Calculated properties

When the reaction AlH* → Al* + H* on Al/Cu-terminated η2-CuAl(001) (axes b < c < a) is calculated with optB88-vdW//rev-vdW-DF2 (remark: this method puts whole depositions too far uphill), the ΔE_rxn (species adsorbed separately) is 0.14 eV.
When an adlayer of CO on Rh(100) (1.16 nm² cell) is calculated with rev-vdW-DF2 (remark: a forced packing, past saturation; lies above a mixture of thinner and denser layers in rev-vdW-DF2), the φ (coverage 14.6 nm⁻²) is 7.00 eV and the average net Bader charge on each adsorbate at 14.6 nm^-2 is -0.13 e.
We ran PBEsol ΔSCF on r2SCAN+rVV10 geometries on a surface Ir atom (bonded to 9 Ir, and to O and C of the adsorbate; 1.3 Å below the adsorbate-free surface's top heavy atom) beside reacted Cr(CO)6 (split into C4CrO4 (on Ir), CO2 (with O from the slab, with no bond to the surface) and CO (on Ir)) on 0.25 ML O(fcc)/Ir(111)-(2×2) (surface coverage 0.98 nm⁻²) (remark: its lab check passed, but had no case like this; other products may be lower) and found that its Ir 4f7/2 core-level binding energy (CLBE, Fermi-level reference, aligned to one measured peak) is 60.50 eV and its Ir 4f7/2 binding energy shift relative to the substrate peak is -0.30 eV.
When intact adsorbed SiCl4 on β-Si3N4(10-10) with 4.5 NH2 and 4.5 NH per nm² (coverage 0.76 per nm²) is calculated with r2SCAN on r2SCAN+rVV10 geometries, the ΔVL on adsorption with respect to the adsorbate-free substrate is 1.86 eV.
When the elementary step AlFI* + * → AlI* + F* on Ni2Al3(10-11) with Al termination is calculated with RPBE//rev-vdW-DF2, the activation energy (Ea) relative to the adsorbed reactant state is 0.29 eV.
We ran hybrid DFT (HSE06) on S on N's site next to a vacancy of Al in wurtzite AlN in P63mc (net spin 2 μB at charge 0 and 1 μB at charge -1, in a metastable form at charge -1) (remark: such values missed their lab check) and found that its spectral width of the emission at T = 0 K (h⁺ capture, initial q = -1) is 0.52 eV.
We ran r2SCAN+rVV10 on the band of the antisymmetric C-H stretch of CH3 bonded to Si (6 modes per cell) at the reacting site after the step O-H* + SiMe3(NMe2) → O-SiMe3* + HNMe2 on α-cristobalite SiO2(101) with 4.9 single silanols per nm² (1.6 nm² cell) (remark: not checked against measurements; the product may have lower forms) and found that its infrared intensity per cell for polarization perpendicular to the surface is 17 km/mol.
When the etch step *AlCl + *OH + HF(g) → *AlCl-F + H2O(g) (HF turning OH into H2O) on chlorinated (0001) face of α-phase Al2O3 with surface densities of 5.1 nm⁻² for terminal Cl and 5.1 nm⁻² for μ-OH (1.37 nm² slab model) is calculated with HSE06-D3(BJ)//r2SCAN+rVV10, the calculated thin-slab bandgap (before the etch step, surface states included) is 6.88 eV, the E_HOMO − E_vac of the slab before reaction is -9.46 eV, the vacuum-aligned LUMO level of the starting slab is -2.58 eV, the calculated thin-slab band gap including surface states after the reaction step and removal of any gaseous product is 6.84 eV, the vacuum-referenced energy of the slab's highest occupied state after reaction and desorption of any volatile product is -9.47 eV and the lowest unoccupied energy level of the slab relative to vacuum after the reaction step and removal of any gaseous product is -2.64 eV.
We ran optB88-vdW//rev-vdW-DF2 on the reaction AlH(CH3)Cl* → AlHCl* + CH3* on Al/Cu-terminated θ-CuAl2(101) (remark: the same calculation in rev-vdW-DF2 missed its lab check) and found that its activation energy (Ea) relative to the adsorbed reactant state is 0.58 eV and its ETS relative to the gas-phase reactant is -0.88 eV.
We ran HSE06 on r2SCAN geometries on Ga-doped MgZnO2 (Pmc2₁), 12.5% Ga_Zn, 2.6×10²¹ cm⁻³ (periodically doped ordered alloy, neutral impurities, r2SCAN cell parameters from before doping, excluding SOC) (remark: not checked against measurements) and found that its Fermi level relative to the conduction band minimum of the undoped host at the same electron concentration with a jellium background is 1.692 eV.
When an O atom (bonded to 4 In at 2.18 to 2.38 Å) in amorphous In2O3 (defect-free, quenched sample 5) is calculated with HSE06 on r2SCAN geometries (remark: such values missed their lab check; a learned potential made the glass), the oxygen-17 quadrupolar coupling C_Q is 4.14 MHz.
When gaseous AsH(OiPr)2 (name: diisopropoxyarsine) is calculated with binary-encounter-Bethe (BEB) theory on G0W0 levels//ωB97X-D3(BJ) (remark: not checked against measurements), the Maxwellian electron-impact ionization rate coefficient at Te = 2 eV is 4.7e-16 m³/s, the Maxwellian electron-impact ionization rate coefficient at Te = 3 eV is 4.2e-15 m³/s, the Maxwellian electron-impact ionization rate coefficient at Te = 5 eV is 3e-14 m³/s and the Maxwellian electron-impact ionization rate coefficient at Te = 10 eV is 1.7e-13 m³/s.
We ran optB86b-vdW on r2SCAN geometries on a bismuth-on-tantalum substitution (BiTa) in TaSi2 in P6222 (element-rich limits at μi = μi(pure element) or where a vacancy formation energy reaches zero, other compounds neglected) (remark: not checked against measurements) and found that its solution energy of Bi under Ta-rich conditions, relative to bulk Bi is 6.34 eV and its solution energy of Bi under Si-rich conditions, relative to bulk Bi is 4.98 eV.
When La/V-codoped HfO2 in the antipolar Pbca phase, 9.38 cation% La and 9.38 cation% V (0 GPa, Hf26La3V3O64 quasirandom supercell, single configuration) is calculated with r2SCAN+rVV10, the effective coordination number of La is 6.9, the average bond length of La is 2.382 angstrom, the effective coordination number of Hf is 6.7, the average bond length of Hf is 2.134 angstrom, the effective coordination number of V is 4.4 and the average bond length of V is 1.840 angstrom.
We ran HSE06 on r2SCAN geometries on an O atom (bonded to 3 In at 2.05 to 2.11 Å) in amorphous In-Ga-Zn oxide (In:Ga:Zn = 3:1:1) (defect-free, quenched sample 7) (remark: such values missed their lab check; a learned potential made the glass) and found that its oxygen-17 quadrupolar coupling C_Q is 6.06 MHz.
We ran r2SCAN on HSE06 geometries on a mercury-on-silicon substitution (HgSi) in 4H-SiC (4H polytype, charge -1, spin 1/2, on the hexagonal site of Si, about C1 symmetry, nucleus: C with 4 Si at 1.88 to 1.89 Å, 2.87 Å from the atom with the most spin) (remark: in a test radical the isotropic part was over 25% off the all-electron value) and found that its isotropic ¹³C hyperfine coupling constant is 18.6 MHz and its ¹³C anisotropic hyperfine parameter b (A∥ = a + 2b) is 8.22 MHz.
When Sb on Ge's site next to a vacancy of O in rutile GeO2 in P42/mnm (charge +1) is calculated with DFT (r2SCAN) (remark: the vacancy's electrons may be shared out unevenly), the QTAIM charge of a single O atom 2.2 Å away from the defect centre is -1.28 e, the q_Bader(O) averaged over 2 atoms 2.3 Å from the defect center is -1.29 e, the QTAIM charge of a single Ge atom 2.3 Å away from the defect centre is 2.40 e, the QTAIM charge of a single O atom 2.4 Å away from the defect centre is -1.28 e, the QTAIM charge of a single Ge atom 2.6 Å away from the defect centre is 2.47 e and the q_Bader(O) averaged over 2 atoms 2.7 Å from the defect center is -1.28 e.
We ran hybrid DFT (HSE06) on a cobalt-on-boron substitution (CoB) in Al7BN8 in Cm (atomically ordered alloy) (remark: this method missed its lab check) and found that its upper limit of the stable charge-state range is 1 e.
When an O atom (bonded to 1 In and 3 Zn at 2.00 to 2.08 Å) in amorphous In-Zn oxide (In:Zn = 1:3) (defect-free, quenched sample 7) is calculated with HSE06 on r2SCAN geometries (remark: such values missed their lab check; a learned potential made the glass; the sign means little, as η is near 1), the oxygen-17 quadrupolar coupling C_Q is -1.94 MHz.
We ran RPBE on r2SCAN geometries on silver diffusing by the vacancy mechanism in MoC in P-6m2 (on the C sublattice, in a pair with one C vacancy) (remark: the same calculation in r2SCAN missed its lab check; an upper bound) and found that its activation energy for diffusion with a frozen-in vacancy concentration is 1.96 eV.
We ran r2SCAN+rVV10 on a surface O atom (bonded to H and 3 Zn; level with the adsorbate-free surface's top heavy atom) beside the adsorbed product of the step MeOH → OMe* + H* (MeOH dissociates at a bond to H) on bare (10-10) facet of hexagonal wurtzite ZnO (surface coverage 0.75 nm⁻²) (remark: the product may have lower forms) and found that its oxygen–hydrogen bond length is 0.97 angstrom, its O-Zn bond length (min) is 2.01 angstrom and its length of the longest oxygen–zinc bond is 2.10 angstrom.
When a Si atom (in SiH; bonded to H, and to N and 2 Ta of the surface) of reacted SiH3 (split into SiH (on N and Ta) and 2 × H (on Ta)) on bare cubic TaN(100), distorted (coverage 0.65 per nm²) is calculated with r2SCAN+rVV10 (remark: the thin slab distorts; the surface is metastable, as it has a lower form; other products may be lower), the silicon–hydrogen bond length is 1.49 angstrom, the d(Si–N_surf) is 1.77 angstrom, the closest Si–Ta contact distance to the surface is 2.54 angstrom, the longest adsorbate–surface Si–Ta bond is 2.55 angstrom and the height relative to the topmost heavy atom of the surface before adsorption is 1.2 angstrom.
We ran PBEsol on r2SCAN+rVV10 geometries on a vacuum-separated Hf0.5Zr0.5O2 (011) slab containing 8 cation planes and constructed from the non-centrosymmetric orthorhombic structure (space group Pca2_1) (polarization along the c axis, alternating Hf/Zr layers, OH⁻ added to the positive side and H⁺ to the negative side, 2 of each per 37 Å² surface cell) (remark: not checked against measurements; includes the effect of the field from its faces' net charge; the bare film is only metastable; it may have no barrier to the lower form; only metastable) and found that its energy of reaction of the pristine film with H2O, per charge pair formed on its faces (negative if exothermic) is -1.618 eV.
We ran rev-vdW-DF2 on CH3 adsorbed on the (10-15) face of ruthenium with an existing adlayer of 1.8 EtCp/nm² (lateral cell area: 1.69 nm²) (remark: this method missed its lab check on clean surfaces) and found that its adsorption energy ΔE_ads (exothermic negative) is -2.49 eV.